Q: What does r2SCAN+rVV10 give for monoclinic Cs2CeAg2S4 [C2/m]?
A: The conduction-band effective mass is 23.00 mₑ.

Q: What does r²SCAN give for monoclinic LaMo2SbO9 [C2/c]?
A: The conduction-band effective mass is 4.00 mₑ.